According to harmonic transition-state theory on rev-vdW-DF2, the decomposition of surface-bound CHCHCCH to surface-bound CHCCHC and hydrogen adatom on Ru(101̄1) (remark: this method missed its lab check on barriers) has a log10 k_f(200 °C) in s⁻¹ of 9.0, a log10 k_f(300 °C) in s⁻¹ of 9.7, a log10 k_f(400 °C) in s⁻¹ of 10.2 and a log10 of the reverse rate coefficient in s⁻¹ per surface site at 300 °C, for unit coverages of the reacting species of 6.0.